DFT results

Calculations on an O vacancy near the interface of HfO2/SiO2 on Si(001) (model 2) (0.3 Å deep in a-HfO$_2$, measured from interface 3, the 2nd SiO$_2$/HfO$_2$ interface, 3-fold Hf-coordinated site) with HSE (remark: one site in one model; one charge is only metastable; the defect moves or rebonds away from this site; not converged with the cell's size; a lower structure may be missing; this method missed its lab check) yield a transition level above valence band of Si (+2/+1) of 3.12 eV, a transition level below conduction band of Si (+2/+1) of -1.99 eV, a transition level above valence band of amorphous HfO2 (+2/+1) of 5.89 eV, a transition level below conduction band of amorphous HfO2 (+2/+1) of -0.33 eV, a transition level above valence band of amorphous SiO2 (+2/+1) of 6.70 eV and a transition level below conduction band of amorphous SiO2 (+2/+1) of 0.77 eV.

With r²SCAN, we obtain for an O vacancy–F complex in the interface region of SiO$_2$ on Si(001), model no. 3 (within non-crystalline SiO$_2$, 1.8 Å from interface no. 1) (remark: one site in one model; its depth differs with its charge; the same calculation in HSE06 missed its lab check) a transition level above valence band of Si (+1/0) of 0.47 eV.

With r²SCAN, we obtain for H-decorated Pt_Si near the (001) Si–Si$_4$O$_5$N$_2$ interface (depth in Si = 3.4 Å, relative to interface 1) (remark: one site in one model; one charge is only metastable; not checked against measurements) a transition level above valence band of Si (-1/-2) of 1.09 eV.